Task: estimate the rev-vdW-DF2 result for Pd3 Pt4 Si1 (I4/mmm, #139) (sheared by +3.38% between the [110] and [001] axes).
Answer: density of states within about 0.2 eV of the Fermi energy 1.003 states/eV per atom

Q: What does PBEsol give for As2 Ba1 Ti1 (P63/mmc, #194) (keeping the BaHfAs2 lattice)?
A: The density of states within about 0.2 eV of the Fermi energy is 0.313 states/eV per atom.

Q: What does r2SCAN give for Ir5 Ru1 (Cmmm, #65)?
A: The density of states within about 0.2 eV of the Fermi energy is 0.833 states/eV per atom.

Task: estimate the r2SCAN result for Au1 Hf1 Nb1 Ta1 (F-43m, #216).
Answer: density of states within about 0.2 eV of the Fermi energy 0.844 states/eV per atom, ⟨v_F⟩ 3.411 10⁵ m/s, Drude ħω_p (rms average over x, y and z) 4.342 eV and product of resistivity and electron mean free path, averaged over directions 10.55 10⁻¹⁶ Ω m²

Q: What does r2SCAN+SOC give for C3 N1 Ti4 (Cmmm, #65)?
A: The density of states within about 0.2 eV of the Fermi energy is 0.209 states/eV per atom.

Task: estimate the r2SCAN result for Cu4 Pd1 Sr1 (F-43m, #216).
Answer: density of states within about 0.2 eV of the Fermi energy 0.214 states/eV per atom

Q: What does PBEsol give for N1 Ni6 Zn2 (P4/mmm, #123)?
A: The density of states within about 0.2 eV of the Fermi energy is 0.716 states/eV per atom, the Hill shear modulus is 81.68 GPa, the VRH Young's modulus is 216.4 GPa, the C11 is 339.6 GPa, the C12 is 136.6 GPa and the C13 is 166.0 GPa.

Q: What does HSE06 give for Ta2Al (P63/mmc)?
A: The density of states within about 0.2 eV of the Fermi energy is 0.443 states/eV per atom.

Q: What does HSE06 give for Fe1 Ir2 Mn1 (I-4m2, #119)?
A: The density of states within about 0.2 eV of the Fermi energy is 0.466 states/eV per atom, the spin polarization P close to the Fermi level is -10.59 % and the largest local spin magnetic moment μ_spin is 3.975 μ_B.

Task: estimate the optB86b-vdW result for Fe1 Nb1 Ti2 V2 (C2/m, #12) (remark: doubtful: the average over energy may be far from the value at the Fermi level itself, and can even change the other way).
Answer: density of states within about 0.2 eV of the Fermi energy 0.884 states/eV per atom

Task: estimate the LDA result for Ag1 Ga1 In1 (Ima2, #46) (keeping the AgInSn lattice).
Answer: density of states within about 0.2 eV of the Fermi energy 0.420 states/eV per atom

Q: What does HSE06 give for AuCd-type MoIr?
A: The density of states within about 0.2 eV of the Fermi energy is 0.529 states/eV per atom and the ⟨v_F⟩ is 6.662 10⁵ m/s.

Q: What does optPBE-vdW give for Mo1 N1 Ta1 (P4/nmm, #129)?
A: The density of states within about 0.2 eV of the Fermi energy is 0.271 states/eV per atom.

Q: What does r2SCAN give for Ba1 Pd2 Sn1 (R-3m, #166)?
A: The density of states within about 0.2 eV of the Fermi energy is 0.583 states/eV per atom and the ⟨v_F⟩ is 6.198 10⁵ m/s.

Task: estimate the r2SCAN+SOC result for B4 Lu1 Y3 (Cm, #8) ((001) biaxial strain, ε = +0.8%).
Answer: density of states within about 0.2 eV of the Fermi energy 0.585 states/eV per atom

Task: estimate the r2SCAN+SOC result for Pd2 Pt1 Sc1 (P4/mmm, #123) (P = 10 GPa).
Answer: density of states within about 0.2 eV of the Fermi energy 0.647 states/eV per atom and ⟨v_F⟩ 3.924 10⁵ m/s

Task: estimate the PBEsol+D3(BJ) result for ε-Cu3Sn (Pmmn, #59) ((010) biaxial strain, ε = -3.6%).
Answer: density of states within about 0.2 eV of the Fermi energy 0.241 states/eV per atom

Q: What does LDA give for Au6 Sb1 Sn1 (Fm-3m, #225)?
A: The density of states within about 0.2 eV of the Fermi energy is 0.350 states/eV per atom.

Task: estimate the BEEF-vdW result for S4 Sc3 (I4/mmm, #139) ((100) biaxial strain, ε = -1.6%).
Answer: density of states within about 0.2 eV of the Fermi energy 0.291 states/eV per atom, energy difference ΔE with respect to the unstrained lattice 7.033 meV per atom and mean in-plane normal stress in the tension-positive convention -3.572 GPa

Q: What does rSCAN give for Ti5Zn (P4/mmm)?
A: The density of states within about 0.2 eV of the Fermi energy is 1.312 states/eV per atom.

Task: estimate the PBEsol result for Ga1 Ni4 Ti1 (F-43m, #216).
Answer: density of states within about 0.2 eV of the Fermi energy 0.883 states/eV per atom, Hill shear modulus 81.62 GPa, VRH Young's modulus 215.3 GPa, C11 274.8 GPa, C12 160.5 GPa and C44 103.6 GPa

Q: What does WC give for Ag (Fm-3m)?
A: The density of states within about 0.2 eV of the Fermi energy is 0.270 states/eV per atom, the ⟨v_F⟩ is 14.02 10⁵ m/s, the Drude ħω_p (rms average over x, y and z) is 9.056 eV and the product of resistivity and electron mean free path, averaged over directions is 8.543 10⁻¹⁶ Ω m².
When it is measured, the plasma energy is 9.2 eV (optical constants).

Task: estimate the vdW-DF-cx result for Ca1 In3 Sc2 (P4/mmm, #123).
Answer: density of states within about 0.2 eV of the Fermi energy 0.761 states/eV per atom

Task: estimate the r2SCAN result for Ga1 S1 Ti2 (R3m, #160).
Answer: density of states within about 0.2 eV of the Fermi energy 0.747 states/eV per atom and ⟨v_F⟩ 2.639 10⁵ m/s